Calculated properties

Ag2AlGaS4 (P3m1), 2 + 2 superlattice | PBEsol | V/N: 18.1 Å3/atom
ordered Ba0.5Sr0.5O2 (P-1), 2/2 superlattice | r2SCAN (remark: doubtful: two programs disagree under PBEsol) | V/N: 15.5 Å3/atom